With r2SCAN+rVV10, we obtain for a 2-atom Ir cluster on monolayer WS2 (lowest flat-lying form) (remark: the flat form isn't level) a shortest Ir-Ir distance within the cluster of 2.47 Å, a shortest distance to a surface S atom of 2.14 Å, a net Bader charge on the cluster of 0.06 e, a net Hirshfeld spin moment on the cluster of 1.5 μB and an adhesion energy against the free cluster frozen in this shape (positive if bound) of 2.89 eV. Calculations on Hf-site Mn in m-hafnia (charge +1, spin 2, about C1 symmetry, nucleus: Mn with 6 O at 1.84 to 2.07 Å, part of the defect and with the most spin) with r2SCAN on HSE06 geometries (remark: transition-metal guests' couplings missed their lab check; the ground state is unsure; the orbital term is left out, and may be large) yield an isotropic ⁵⁵Mn hyperfine coupling a of -84.0 MHz and an axial ⁵⁵Mn hyperfine coupling b (A∥ = a + 2b) of 2.71 MHz.